DFT results

Na3InP2O8 in #12 by r2SCAN shifted to the HSE06 gap -> energy at which direct absorption first reaches 1 per micrometre 6.44 eV, calculated offset of the absorption onset above the band gap 1.07 eV, energy at which direct absorption first reaches 10 per micrometre 7.12 eV, α_direct at λ = 589 nm 0.00 per μm, η_max of an ideal 0.5 μm thick solar cell (direct transitions only) 0.0 %
Pb3TlBr7 in #12 by r2SCAN+rVV10 shifted to the HSE06 gap -> energy at which direct absorption first reaches 1 per micrometre 3.54 eV, calculated offset of the absorption onset above the band gap 0.19 eV, energy at which direct absorption first reaches 10 per micrometre 3.85 eV, α_direct at λ = 589 nm 0.00 per μm, η_max of an ideal 0.5 μm thick solar cell (direct transitions only) 1.0 %
C5H5CdIN6O in #14 by r2SCAN+rVV10 shifted to the HSE06 gap -> energy at which direct absorption first reaches 1 per micrometre 3.48 eV, calculated offset of the absorption onset above the band gap 0.10 eV, energy at which direct absorption first reaches 10 per micrometre 3.67 eV, α_direct at λ = 589 nm 0.00 per μm, η_max of an ideal 0.5 μm thick solar cell (direct transitions only) 1.4 %
Rb3Cs2Cl5 in #12 by r2SCAN+rVV10 shifted to the HSE06 gap -> energy at which direct absorption first reaches 1 per micrometre 6.05 eV, calculated offset of the absorption onset above the band gap 0.11 eV, energy at which direct absorption first reaches 10 per micrometre 6.95 eV, α_direct at λ = 589 nm 0.00 per μm, η_max of an ideal 0.5 μm thick solar cell (direct transitions only) 0.0 %